formula & symmetry & functional & result \\
\hline
Rb3 Sc2 Te6 Y1 & C2/m & r²SCAN+rVV10 & electrons per atom (filled shells, Te 5p) 4.9; band centre from the valence band top (filled shells, Te 5p) -1.91 eV \\
Pu1 Sn1 Te4 Tl2 & P2/m & r²SCAN+rVV10 & electrons per atom (filled shells, Tl 6s) 1.9; band centre from the Fermi level (filled shells, Tl 6s) -4.81 eV; electrons per atom (filled shells, Tl 6p) 1.1; electrons per atom (filled shells, Pu 6d) 2.3; electrons per atom (filled shells, Pu 5f) 5.3; band centre from the Fermi level (filled shells, Pu 5f) -1.24 eV \\
LaPdCuGa2 & I-4m2 & r2SCAN & electrons per atom (filled shells, La 5d) 2.0; band centre from the Fermi level (filled shells, La 5d) -2.31 eV; electrons per atom (filled shells, La 4f) 0.1; band centre from the Fermi level (filled shells, La 4f) -1.86 eV; electrons per atom (filled shells, Pd 4d) 9.3; band centre from the Fermi level (filled shells, Pd 4d) -3.35 eV \\
beta′-molybdenum trioxide & P21/c & r2SCAN & electrons per atom (filled shells, Mo 4d) 3.3; band centre from the valence band top (filled shells, Mo 4d) -4.18 eV; electrons per atom (filled shells, O 2p) 4.7; band centre from the valence band top (filled shells, O 2p) -2.51 eV \\